DFT results

Q: What does r²SCAN give for an O atom (bonded to 1 In and 3 Zn; 3.18 Å from the defect) at interstitial H (charge +1; as a hydroxyl; nearest metals Zn at 2.3 Å, Ga at 2.4 Å, Zn at 2.8 Å, In at 3.0 Å and Ga at 3.1 Å) in amorphous InGaZnO4 (remark: not checked against measurements; a learned potential made the glass; the structure isn't a minimum in HSE06; includes a lasting rearrangement of the glass; without the cell's charged background, about 0.2 eV higher per unit of positive charge; with the core hole its sign may differ)?
A: The O 1s binding energy shift without final-state effects, relative to the O average in the defect-free film is 0.32 eV and the initial-state oxygen 1s core-electron binding energy minus that of the same atom without the defect is 0.17 eV.